{"formula": "carborundum", "sg": "P63mc", "case": "substitutional Te on the Si site at the (4,1) stacking fault on the (0001) plane, 4H, Zhdanov symbol read toward the Si-face, q = 0, referenced to its hexagonal site in bulk", "xc": "PBEsol on rescaled r2SCAN geometries (VASP)", "remark": "not checked against measurements", "segregation energy in a cubic-stacked layer 0.3 Å from the fault centre towards the cation face [eV]": -0.298, "relative energy of the site in a cubic-stacked layer 2.2 Å from the fault centre towards the anion-terminated face [eV]": -0.340}